Calculated properties

r2SCAN+SOC run on tetragonal LaHfRh2 [P4/mmm, no. 123] finished: ΔEf = -0.79 eV/atom